An O atom (bonded to 1 Ga and 2 Zn; to 2 Ga and 2 Zn without the defect; 3.16 Å from the defect) at an O vacancy (charge +2; the missing O was bonded to 1 In, 1 Ga and 1 Zn; nearest metals Zn at 2.1 Å, In at 2.5 Å, Ga at 3.0 Å, Ga at 3.1 Å and Ga at 3.5 Å) in amorphous InGaZnO4 (cooled at 270 K/ps) was studied in r2SCAN meta-GGA (remark: such values missed their lab check; a learned potential made the glass), where its ¹⁷O quadrupolar coupling constant C_Q equals 4.87 MHz and its η (EFG) equals 0.80.